Computed values

Q: What does PBEsol give for ZrHfCaSrO$_{6}$ [F$\bar{4}$3m, no. 216] (remark: doubtful)?
A: The harmonic average of the effective mass of holes over crystal directions is 1.234 m_e.

Task: estimate the LAK result for a two-dimensional crystal of ordered GeS$_{0.5}$Se$_{0.5}$.
Answer: harmonic average of the effective mass of holes over crystal directions 0.152 m_e

Q: What does r2SCAN give for AlIn$_{3}$Sc$_{2}$N$_{6}$ [Pm, no. 6] (uniaxial strain ∥ [100]: +1%) (remark: doubtful)?
A: The harmonic average of the effective mass of holes over crystal directions is 0.766 m_e.

Task: estimate the LDA (VWN) result for AlBN$_{2}$ [P$\bar{4}$m2, no. 115] (-2.4% (001) biaxial strain) (remark: doubtful).
Answer: harmonic average of the effective mass of holes over crystal directions 0.848 m_e

Task: estimate the GLLB-SC result for Mo$_{2}$W$_{2}$Se$_{3}$Te$_{5}$ [P3m1, no. 156] (uniaxial strain ∥ [0001]: -2%) (remark: doubtful).
Answer: harmonic average of the effective mass of holes over crystal directions 0.693 m_e

Q: What does PBEsol give for ordered GaP$_{0.4}$As$_{0.6}$ [R3m, no. 160] (uniaxial strain ∥ [11$\bar{2}$0]: +2.25%)?
A: The harmonic average of the effective mass of holes over crystal directions is 0.115 m_e, the strain energy per atom is 3.836 meV atom⁻¹ and the σ (uniaxial, tension positive) is 2.590 GPa.

Task: estimate the PBEsol result for Sc2InN3 [P-3m1].
Answer: harmonic average of the effective mass of holes over crystal directions 0.406 m_e

Q: What does revPBE give for chromatite (CrCaO$_{4}$) (+0.75% (001) biaxial strain) (remark: doubtful)?
A: The harmonic average of the effective mass of holes over crystal directions is 5.601 m_e.

Task: estimate the PBEsol result for ordered CdS$_{0.5}$Se$_{0.5}$ [P3m1, no. 156] (+1.5% (11$\bar{2}$0) biaxial strain).
Answer: harmonic average of the effective mass of holes over crystal directions 0.243 m_e, strain energy per atom 2.656 meV atom⁻¹ and average in-plane stress (tensile positive) 1.177 GPa

Q: What does r2SCAN give for ordered Mg$_{0.25}$Zn$_{0.75}$S [Pm, no. 6]?
A: The harmonic average of the effective mass of holes over crystal directions is 0.508 m_e.

Task: estimate the LDA result for B$_{6}$N$_{5}$P [P$\bar{6}$m2, no. 187].
Answer: harmonic average of the effective mass of holes over crystal directions 0.117 m_e

Task: estimate the rev-vdW-DF2 result for HfSSe [C2/m, no. 12].
Answer: harmonic average of the effective mass of holes over crystal directions 0.259 m_e

Q: What does GLLB-SC give for ZrHf$_{2}$SiO$_{8}$ [Cm, no. 8]?
A: The harmonic average of the effective mass of holes over crystal directions is 3.342 m_e.

Q: What does PBE+D3(BJ) give for NbSe$_{2}$Br$_{2}$ [C2/m, no. 12] (+2.4% (001) biaxial strain) (remark: doubtful)?
A: The harmonic average of the effective mass of holes over crystal directions is 1.519 m_e.

Task: estimate the PBE result for InCsO$_{2}$ [P6$_{3}$/mmc, no. 194] (under 4 GPa).
Answer: harmonic average of the effective mass of holes over crystal directions 0.867 m_e

Task: estimate the r2SCAN result for cubic TaAgO$_{3}$ (-1% (001) biaxial strain) (remark: doubtful).
Answer: harmonic average of the effective mass of holes over crystal directions 1.596 m_e

Task: estimate the PBE result for ordered Sc$_{0.5}$Al$_{0.5}$N [R$\bar{3}$m, no. 166] (+2.4% (10$\bar{1}$0) biaxial strain).
Answer: harmonic average of the effective mass of holes over crystal directions 0.473 m_e, strain energy per atom 16.34 meV atom⁻¹ and average in-plane stress (tensile positive) 10.41 GPa

Task: estimate the PBE result for HfPbO$_{3}$ [I4/m, no. 87].
Answer: harmonic average of the effective mass of holes over crystal directions 1.117 m_e

Task: estimate the rSCAN result for a sheet of MoSeTe (+0.75% uniaxial strain in its plane, at right angles to a shortest lattice vector) (remark: doubtful).
Answer: harmonic average of the effective mass of holes over crystal directions 0.743 m_e

Q: What does PBEsol give for H2CdGeO4 [Pm] (-1% biaxial strain in the (001) plane)?
A: The harmonic average of the effective mass of holes over crystal directions is 1.490 m_e.

Task: estimate the optB88-vdW result for ordered Si$_{0.5}$Ge$_{0.5}$ [Cm, no. 8] (under +4.5% shear between [010] and [001]) (remark: doubtful: the gap is so narrow that the bands may be inverted).
Answer: harmonic average of the effective mass of holes over crystal directions 0.122 m_e

Q: What does rev-vdW-DF2 give for ordered WS$_{0.75}$Se$_{1.25}$ [P3m1, no. 156] (uniaxial strain ∥ [0001]: +2.25%)?
A: The harmonic average of the effective mass of holes over crystal directions is 0.986 m_e, the strain energy per atom is 1.157 meV atom⁻¹ and the σ (uniaxial, tension positive) is 0.912 GPa.

Q: What does LAK give for BaCsClBr$_{2}$ [P4/mmm, no. 123] (remark: doubtful)?
A: The harmonic average of the effective mass of holes over crystal directions is 2.277 m_e.

Q: What does PBEsol give for CdZnW2O8 [P2] (-3% biaxial strain in the (001) plane) (remark: doubtful)?
A: The harmonic average of the effective mass of holes over crystal directions is 1.345 m_e.